Within HISS, O on As's site near the interface of Al2O3 on As-terminated In0.5Ga0.5As(001) (4.4 Å into the In0.5Ga0.5As from interface 1, the upper As-terminated (001) face of In0.5Ga0.5As against Al2O3) (remark: one site in one model; shallow levels aren't counted; includes a wider rearrangement of the stack) is found to have a most stable defect charge state with the Fermi energy at the valence-band maximum of In0.5Ga0.5As of 1 e and a q(EF = E_CBM), In0.5Ga0.5As of -1 e.